Calculated properties

Task: estimate the result of a mean-field microkinetic model on r2SCAN+rVV10//rev-vdW-DF2 (worse than guessing on published processes) for two-step thermal ALD of Ir on Ir(111), with an IrH(PF₃)₄ dose followed by a 1,3-cyclohexadiene dose (doses: 10 Pa for 2 s then 100 Pa for 10 s, with 5 s purges, chd: 1,3-cyclohexadiene) (remark: this model missed its lab check; no growth of Ir, with solid C favoured; that may be false, as this functional puts deposition too far uphill; a gap in growth may be false, as a full layer can jam in the model).
Answer: net areal density of Ir atoms added per cycle at 300 °C 0.00 atoms/nm²